When Pb3Sn3Se2Te4 in C2/m (+3% biaxial strain in the (010) plane) is calculated with hybrid DFT (HSE06), the calculated VBM–CBM gap is 0.48 eV.
We ran PET-OMat-S (machine-learned potential) on Nb₄W in No. 166 and found that its formation enthalpy is -0.01 eV/atom.
When ordered InAs₀.₂₅Sb₀.₇₅ in No. 25 is calculated with DFT-PBEsol (remark: without LO-TO splitting), the highest-frequency Γ mode without LO–TO splitting is 202 cm-1.
We ran DFT (r2SCAN) on PdAuZn in No. 107 (+2.25% (001) biaxial strain) and found that its perpendicular strain ε_⊥ along the (001) normal is -4.130 %.
We ran DFT (LDA) on HfPtPd₂ in No. 123 (remark: without LO-TO splitting) and found that its highest-frequency Γ mode without LO–TO splitting is 206 cm-1.
We ran DFT (r2SCAN) on TaTiC₂ in No. 187 and found that its volume is 10.9 Å³ per atom.
When ordered Hf₀.₂₅Zr₀.₇₅S₂ in No. 6 is calculated with r2SCAN+D3(BJ) (remark: doubtful), the conduction-band effective mass is 0.58 mₑ.
When NaLiTeO₄ in No. 82 (under uniaxial strain of +2.4% in the [110] direction) is calculated with B3LYP, the volume is 16.9 Å³ per atom.
We ran DFT (LDA) on Mn2FeNi in Pmm2 (at 4 GPa) and found that its volume is 9.8 Å³ per atom.
We ran mBJ on ordered BeSnP₀.₅As₁.₅ in No. 5 (+1.5% (001) biaxial strain) and found that its calculated E_g^dir is 1.436 eV.
When TiGeSi₂O₈ in No. 71 ((001) biaxial strain, ε_∥ = +1.6%, ε_⊥ = 0) is calculated with DFT (r2SCAN) (remark: without LO-TO splitting), the highest-frequency Γ mode without LO–TO splitting is 884 cm-1.
We ran DFT-PBEsol on CdZnSnSe₄ in No. 82 (+2% (001) biaxial strain) and found that its volume is 26.8 Å³ per atom.
When Hf₂NbV₅S₁₂ in No. 1 is calculated with hybrid DFT (HSE06), the volume is 19.8 Å³ per atom.
When BiCuO4 in Cmmm (+0.5% biaxial strain in the (001) plane) is calculated with DFT (r2SCAN), the lattice parameter a is 6.547 Å, the lattice parameter b is 6.568 Å, the unit cell dimension c is 3.273 Å, the density is 7.941 g/cm^3, the avg. NN distance r_NN is 1.972 Å and the distance from oxygen to the closest atom in its first coordination shell is 1.897 Å.
We ran PET-MAD-S 1.6 (machine-learned potential) on YGaTe2 in Amm2 and found that its formation enthalpy is -1.12 eV/atom.
We ran hybrid DFT (HSE06) on MgHg2Zn3S6 in P3m1 (at 1.5 GPa) and found that its change in cell volume is -2.183 %.